Formula  Symmetry  Case  Method  Remark  Result
beta-Si3N4  P63/m  Hf on Si's site next to a vacancy of N, on the N site with 3 Si neighbours at a mean 1.73 Å, net spin 1 μB at charge 0 and 0 μB at charge -1  HSE06 + one-dimensional multiphonon theory  other routes probably dominate; such values missed their lab check badly, and real capture can be far faster  electron-capture cross section of the 0 charge state at 300 K, direct multiphonon process 3.2e-23 cm²; electron-capture cross section of the 0 charge state at 150 K, direct multiphonon process 1.1e-23 cm²; electron-capture cross section of the 0 charge state at 450 K, direct multiphonon process 1.6e-22 cm²; electron trapping coefficient at 300 K via direct multiphonon emission, trap charge state 0 prior to capture 4.4e-16 cm³/s; E_σ for electron capture near 300 K, initial charge state q = 0 0.08 eV; direct NMP hole capture cross section, 300 K, charge state -1 8.3e-24 cm²
the reaction Ir(MeCp)(chd)* → Ir(MeCp)* + chd* on Ir(211)  -  chd: 1,3-cyclohexadiene  harmonic transition-state theory on RPBE//rev-vdW-DF2  an adsorbate's ring lies on the surface, and has nearly left its metal; DFT didn't follow the whole path; an earlier saddle may be higher  log10 of the forward rate constant in s⁻¹ at 200 °C 7.3; log10 of the forward rate constant in s⁻¹ at 300 °C 8.3; log10 of the forward rate constant in s⁻¹ at 400 °C 9.0
α-PdCl2(110)  -  reaction Pd(hfac)2* → Pd vacancy + Pd(hfac)2(g) at a top Pd atom (originally bonded to 4 Cl), periodic surface cell, 1.55 nm² in area  r2SCAN+rVV10  not checked against measurements; a state may be metastable  E_des of the etch product 1.85 eV
SiH3SiH2SiH2(ads) on NbSi2(10-12) (Si-term., 7.8 CH3O/nm² preadsorbed)  -  slab area 1.53 × 10⁻¹⁴ cm² per cell  r2SCAN+rVV10//rev-vdW-DF2  the same calculation in rev-vdW-DF2 missed its lab check on clean surfaces; the surface itself rearranges; the layer rearranges into a higher form than its reference, and a lower one may exist  formation energy referenced to gas-phase SiH4 and H2 0.12 eV
zircon-type HfSiO4  -  Ti-Y pair (Ti_Hf–Y_Hf), charge 0, spin 1/2, about C1 symmetry, nucleus: Si with 4 O at 1.58 to 1.67 Å, 1.67 Å from the atom with the most spin  PBEsol on HSE06 geometries  the isotropic part lacks core polarization  ²⁹Si Fermi contact term 15.5 MHz; anisotropic part b of the silicon-29 hyperfine interaction (where A∥ = a + 2b) -0.60 MHz
amorphous ternary oxide containing indium and gallium in a mole ratio of 2 to 1  -  O atom (bonded to 4 In; 3.04 Å from the defect) at an O vacancy (charge 0; the missing O was bonded to 2 In and 1 Ga; nearest metals Ga at 1.6 Å, In at 1.9 Å, In at 2.6 Å, Ga at 3.1 Å and In at 3.6 Å)  r2SCAN  not checked against measurements; a learned potential made the glass; with the core hole its sign may differ  O 1s binding energy shift without final-state effects, relative to the O average in the defect-free film 0.01 eV; initial-state O 1s core-level binding energy shift relative to the same atom in the defect-free structure 0.15 eV
amorphous In-Ga-Zn-O (In:Ga:Zn = 1:4:1)  -  O atom (bonded to 3 Ga; 2.68 Å from the defect) (the lower in coupling of 2 such) at an O vacancy holding one H (charge +1; as H on metal; the missing O was bonded to 1 In and 2 Ga; nearest metals Ga at 1.8 Å, Ga at 1.9 Å, In at 2.4 Å, Ga at 3.2 Å and Ga at 3.5 Å)  HSE06 on r2SCAN geometries  such values missed their lab check; a learned potential made the glass  ¹⁷O NMR quadrupolar coupling parameter C_Q 6.25 MHz
single Co adatom on the Ru(0001) surface alloy with 25 at.% Ag in the outermost layer  -  -  r2SCAN+rVV10  this method missed its lab check on metal adatoms; the slab's magnetism may be an artefact; the added element's arrangement is assumed  adatom adsorption energy E_ads (gas-phase atom as zero, negative if bound) -4.135 eV
elementary step RuF5* + AlH3* → AlH3F* + RuF4* on Al/Ru-terminated RuAl(110)  -  -  r2SCAN+rVV10//rev-vdW-DF2  this method puts whole depositions too far uphill; the energy of spin polarization is rev-vdW-DF2's; the slab's lower magnetic state isn't used  reaction energy with each species adsorbed separately -1.49 eV
S-substituted polar orthorhombic HfO2 (Pca2_1) with S on 3.12% of the anion sites  -  fully relaxed (zero stress), Hf32O62S2 supercell, single ferroelectric domain, Voigt axes 1 ∥ long lattice vector and 3 ∥ P counted from fluorite  PBEsol  not checked against measurements  stress-form piezoelectric constant (e33) -1.45 C m⁻²; stress-form piezoelectric constant (e31) -1.34 C m⁻²; stress-form piezoelectric constant (e32) -1.41 C m⁻²; stress-form piezoelectric constant (e15) -0.19 C m⁻²; stress-form piezoelectric constant (e24) 0.70 C m⁻²
inward migration of B at the Si-terminated h-MoSi2(10-11) surface  -  B coverage 1.4 atoms/nm², from the most stable surface site to the most stable subsurface site up to 2.15 Å deep  BEEF-vdW + harmonic transition-state theory on rescaled rev-vdW-DF2 geometries and vibrations  not checked against measurements  log₁₀ rate constant (s⁻¹) at 200 °C 0.3; log₁₀ rate constant (s⁻¹) at 300 °C 2.6; log₁₀ rate constant (s⁻¹) at 400 °C 4.2
lone iridium atom on a free-standing one-layer 1T-PtSe2 membrane with two Se vacancies, one in each face and as near each other as possible  -  -  HSE06+rVV10 on r2SCAN+rVV10 geometries  not checked against measurements; leaving the opening costs more; a lower state that displaces an atom of the sheet isn't counted  E_b for penetration through the sheet, from the most stable site 1.36 eV
I/Ge(100)-(2×1) with I-Ge-Ge-I dimers  -  etch step F2(g) → F (on a further I) + F (on a further I), with none of the surface's bonds parted, and I-I formed (the first reaction of F2 near the Ge-Ge dimer bond of (*Ge)2(*GeI)GeI), simulation box with 1.28 nm² in-plane area  RPBE//r2SCAN+rVV10  not checked against measurements  product energy relative to the separated reactants -1.76 eV
cubic CdTe  -  In-P pair (In_Cd–P_Te), charge 0, atom: Cd with 1 P at 2.55 Å and 3 Te at 2.88 to 2.89 Å, 2.6 Å from the defect  r2SCAN  -  net Bader charge on Cd in the ground state 0.61 e; defect-induced change in the Bader charge on cadmium 0.01 e
monolayer MgCl2 on monolayer SnS2 (parallel, AbC AbC → AbC BcA sliding)  -  anion positions in capital letters, lowest plane first, strained to remove the lattice mismatch  r2SCAN+rVV10  not checked against measurements  cell parameter a 3.640 Å; biaxial strain Δa/a_0 of the SnS2 sheet -0.41 %; biaxial strain Δa/a_0 of the MgCl2 sheet 0.76 %; change in the electrostatic potential jump, upper minus lower vacuum -17.2 mV; switchable 2D sheet polarization (half the size of the change in dipole per area normal to the plane) 0.076 pC/m; interlayer binding energy (in AbC BcA stacking) 12.47 meV/Å²
reactant complex for gas-phase oxidative addition of HBr to Co(CO)2(NO) to give CoHBr(CO)2(NO)  -  calculated as a singlet  PBE0-D3(BJ)//ωB97X-D3(BJ)  not checked against measurements; spin-contaminated  enthalpy at 298 K with respect to the infinitely separated reactants -38.7 kJ mol⁻¹
amorphous In-Ga-Zn-O (In:Ga:Zn = 2:1:3)  -  Zn atom (bonded to 4 O; 3.98 Å from the defect) (the higher in coupling of 2 such) at an O vacancy (charge +2; the missing O was bonded to 3 In and 1 Zn; nearest metals In at 2.2 Å, Zn at 2.4 Å, In at 2.4 Å, In at 2.5 Å and Zn at 2.8 Å)  HSE06 on r2SCAN geometries  such values missed their lab check; a learned potential made the glass  ⁶⁷Zn quadrupole coupling constant (C_Q) 40.4 MHz
the product complex of the gas-phase abstraction Ni(acac)2 + NH2 → Ni(CH3C(O)CHC(CH2)O)(acac) + NH3  -  quartet; acac: acetylacetonate  ωB97X-D3(BJ) (ωB97X-V for some structures)  a ground state's spin is unsure  relative entropy at 298 K and 1 bar (vs. separated reactants) -145.0 J/(mol K)
β-Ga2O3  C2/m  Be on Ga's site next to Be on Ga's site, charge -1, spin 1/2, on the Ga site with 4 O at a mean 1.84 Å and the Ga site with 4 O at a mean 1.84 Å, about Cs symmetry, nucleus: Ga with 4 O at 1.83 to 1.87 Å, 3.45 Å from the atom with the most spin, mean of 2 alike  r2SCAN on HSE06 geometries  the isotropic part lacks core polarization; in a test radical the isotropic part was over 25% off the all-electron value  isotropic hf interaction constant a of ⁶⁹Ga -11.2 MHz; dipolar hyperfine coupling T(⁶⁹Ga) (A∥ = A_iso + 2T) 0.49 MHz
polar orthorhombic (Pca21) HfO2 with Sc on 6.25% of the cation sites and compensating vacancies on 1.56% of the O sites  -  (001) film at -1% biaxial strain, one quasi-random Hf30Sc2O63 cell, uniform polarization reversal with the polar and spacer layers swapping roles  PBEsol  the same calculation in r2SCAN+rVV10 missed its lab check; real films switch at far lower fields  E_c (intrinsic, max. path slope, forward) 14.9 MV/cm; intrinsic coercive field from the maximum slope of the switching path, backward 13.7 MV/cm
gas-phase oxidative addition Ir(hfac)(CO)2 + NH3 → IrH(hfac)(NH2)(CO)2  -  hfac: hexafluoroacetylacetonate  ωB97X-D3(BJ)  -  ΔS‡(298 K, 1 bar) relative to separated reactants on the singlet surface -136.1 J/(mol K); ΔZPVE from the separated reactants to the singlet TS -5.2 kJ mol⁻¹
CaF2  Fm-3m  Ga on Ca's site  r2SCAN with HSE06 band edges  a charge may not be stable; this method missed its lab check  lowest value of q among the stable charge states -4 e
amorphous ternary oxide containing indium and gallium in a mole ratio of 1 to 2  -  O atom (bonded to 1 In and 2 Ga; 2.93 Å from the defect) at an O vacancy holding two H (charge 0; as two H on metals; the missing O was bonded to 2 Ga; nearest metals Ga at 1.7 Å, Ga at 1.9 Å, Ga at 2.6 Å, In at 3.4 Å and In at 3.5 Å)  r2SCAN  not checked against measurements; a learned potential made the glass; includes a lasting rearrangement of the glass; with the core hole its sign may differ  O 1s binding energy shift without final-state effects, relative to the O average in the defect-free film -0.39 eV; initial-state O 1s core-level binding energy shift relative to the same atom in the defect-free structure 0.12 eV
BN  P6_3/mmc, No. 194  layered hexagonal polymorph, sheared along [1-100] on (0001) planes, other stresses relaxed  r2SCAN+rVV10  -  stored elastic energy under 8.8% shear deformation 1.1 meV/atom; stored elastic energy under 9.6% shear deformation 1.2 meV/atom; stored elastic energy under 10.5% shear deformation 1.4 meV/atom
N-site-doped GaN (P63mc, [Cl]/([Cl]+[N]) = 6.25%, N_Cl = 2.7×10²¹ cm⁻³)  -  periodic charge-neutral doping, pristine r2SCAN lattice constants, SOC not included  TASK on r2SCAN geometries  not checked against measurements; the structure may be peculiar to so small a cell  VBM shift upon doping, with host-core alignment -0.172 eV; fraction of spectral weight preserved at the valence band edge 93 %; VBM weight on Cl 1.9 %
(CH3)3CNH2 adsorbed on the (111) face of rhodium after preadsorption of 1.9 C5H4CH3 groups per nm²  -  slab area 1.57 × 10⁻¹⁴ cm² per cell  optB88-vdW//rev-vdW-DF2  the same calculation in rev-vdW-DF2 missed its lab check on clean surfaces; the clean surface's cell may differ in width  ΔΔE_ads vs. clean surface (positive = weaker binding) 0.12 eV
the reaction SiH2Cl2* → SiH2Cl* + Cl* on Si-terminated TaSi2(10-12) precovered with 7.9 Br per nm²  -  1.53 nm² cell  r2SCAN+rVV10//rev-vdW-DF2  the same calculation in rev-vdW-DF2 missed its lab check on clean surfaces' barriers; the surface itself rearranges; the layer rearranges into a lower form than its reference; the layer rearranges into a higher form than its reference, and a lower one may exist; an adsorbed state may be short-lived; the layer has a lower arrangement that the search missed; may include a further rebuilding of the surface; only an estimate, as no saddle converged  reverse barrier height, E_b,rev, from products at infinite separation on the surface 1.70 eV
bixbyite In2O3  Ia-3, No. 206  Si-Ti pair (Si_In–Ti_In), charge +2, C1 symmetry, local vibrational mode: the 3rd highest of 5 found about its light atoms  r2SCAN  its lab check passed, but had no case like this  harmonic wavenumber ν̃ 744 cm⁻¹; harmonic vibrational frequency with silicon-30 substituted for the defect's silicon-28 atom 733 cm⁻¹; ω_harm (¹⁶O→¹⁸O, one O at 1.69 Å from defect Si) 735 cm⁻¹
Y/V co-substituted anatase TiO2 with 1 Y and 1 V on the Ti sublattice per 16 f.u.  -  lowest-energy configuration found, relaxed to zero stress, space group P1, parent anatase axes with a ≤ b, single domain at 0 K and constant strain  r2SCAN+rVV10 with PBEsol's Born charges and ε∞  this method missed its lab check; the cell is polar, so this may be a frozen ferroelectric's response  minimum principal static relative permittivity 25.5; middle eigenvalue of ε_static 46.1; largest principal zero-frequency dielectric constant 59.6
ordered Hf0.5Zr0.5O2  Pc, No. 7  Y-H pair (Y_Zr–H_i), polar orthorhombic phase, Hf and Zr in alternate (001) planes, charge +1, spin 1/2, about C1 symmetry, nucleus: Y with 8 O at 2.14 to 3.02 Å and 1 H at 2.74 Å, part of the defect, 2.4 Å from the atom with the most spin  HSE06  a lower, rearranged state exists  Voronoi spin population of the atom -0.001 electrons; d-orbital spin population in the atom's PAW sphere -0.002 electrons
2H-MoSe2  P6_3/mmc, No. 194  Cd substituting for Mo (Cd_Mo)  DD-RSH-CAM  -  d_NN(Cd–Se) at q = -2 2.69 Å; off-centre displacement of the Cd atom at charge -2 0.09 Å
zincite (ZnO)  -  Ag-vacancy pair (Ag_Zn–V_Zn), charge +1, spin 1, about C1 symmetry, nucleus: Ag with 4 O at 1.89 to 2.25 Å, part of the defect, 4.67 Å from the atom with the most spin  HSE06  transition-metal guests' couplings missed their lab check; the ground state is unsure  isotropic hyperfine coupling constant of ¹⁰⁷Ag 2.69 MHz; silver-107 anisotropic hyperfine interaction parameter b (with A∥ = a + 2b) -7.01 MHz